- AlB2-type TiB2 (P6/mmm), Sn substituting for Ti, 1 in 8: DFT (r2SCAN) a-axis lattice constant 3.029 Å, unit cell dimension c 3.330 Å, mean distance between the dopant and its 12 nearest neighbours 2.477 Å, per-atom volume change ΔV/V0 3.645 %
- cubic NiCuAl2 (Fm-3m), Au_Cu center, 1 of 8 replaced: DFT (r2SCAN) a-axis lattice constant 5.843 Å, mean distance between the dopant and its 8 nearest neighbours 2.597 Å, per-atom volume change ΔV/V0 1.742 %